Calculated properties

| compound | system | method | remark | IE of occupied level 23, numbered from the top with degenerate levels merged [eV] |
|---|---|---|---|---|
| gaseous BuPO3H2 | name: butylphosphonic acid | G0W0@ωB97X-D3(BJ)//ωB97X-D3(BJ) | not checked against measurements | 33.5 |